DFT results

barium titanium tantalum oxide (Ba2TiTaO6) [Fm-3m], start: r²SCAN / G₀W₀@r²SCAN / Fermi-level renormalisation factor Z from single-shot GW on r²SCAN 0.58 / G0W0/r2SCAN relative band narrowing at E_F 5 % / G0W0 occupied bandwidth (r2SCAN starting point) 0.57 eV
intermetallic CuGaAl [F-43m], start: r²SCAN / G₀W₀@r²SCAN / Fermi-level renormalisation factor Z from single-shot GW on r²SCAN 0.75 / G0W0/r2SCAN relative band narrowing at E_F -1 % / G0W0 occupied bandwidth (r2SCAN starting point) 11.17 eV